According to r²SCAN, lithium cesium chromate (space group P21/c) has an rms displacement of Cr along the a axis at 298 K of 0.119 Å, a Cr rms displacement from equilibrium along b, ⟨u_b²⟩^(1/2), at 298 K of 0.128 Å, a u_rms of Cr along c at 298 K of 0.117 Å, an rms displacement of O along the a axis at 298 K of 0.164 Å, an O rms displacement from equilibrium along b, ⟨u_b²⟩^(1/2), at 298 K of 0.175 Å and a u_rms of O along c at 298 K of 0.171 Å.
According to r2SCAN+rVV10, CsGdMnSe3 (space group Cmcm) (300 K) has a phonon frequency below which 50% of the heat is carried for a grain size of 100 nm of 50 1/cm and a phonon frequency below which 90% of the heat is carried for a grain size of 100 nm of 140 1/cm.
According to r2SCAN+U, Mg7FeSi4O16 (space group P-1) (600 K) has a phonon frequency at which cumulative κ_lat reaches 50% of the total of 99 1/cm and a phonon frequency at which cumulative κ_lat reaches 90% of the total of 284 1/cm.
According to r²SCAN, Sc6WO12 (space group R-3) (remark: without LO-TO splitting) has a highest phonon wavenumber at q = 0 (without LO–TO splitting) of 840 1/cm.
According to HSE06 + SOC, electrons in the conduction band of rubidium aluminate (space group Fd-3m) has a highest power factor normalised by the relaxation time at 300 K of 2.6 ×10¹⁰ W/(m K² s), a highest power factor normalised by the relaxation time at 600 K of 7.3 ×10¹⁰ W/(m K² s) and a highest power factor normalised by the relaxation time at 900 K of 13 ×10¹⁰ W/(m K² s).
According to r²SCAN, BaSn2O3 (space group C2/c) has a ΔEf of -1.97 eV atom⁻¹.
At the r²SCAN level, Sc4RuZnGa2 (space group R-3m) shows a temperature coefficient of resistance (TCR) at 300 K of 0.36 % per K, a 77 K resistivity of 6.1 uOhm cm, an electrical resistivity ρ at 300 K of a 8 nm wire oriented along the most favourable of the three axes of 63 uOhm cm, a current-weighted carrier mean free path ℓ (300 K) of 6.2 nm, a Drude scattering time τ at 300 K of 15 fs and an electronic thermal conductivity from the Wiedemann–Franz law at 300 K of 19 W/(m K).
At the r²SCAN level, Zr4SiN2 (space group Cmcm) shows a Zr RMS displacement per axis at 0 K of 0.034 Å, a Si RMS displacement per axis at 0 K of 0.047 Å and a N RMS displacement per axis at 0 K of 0.054 Å.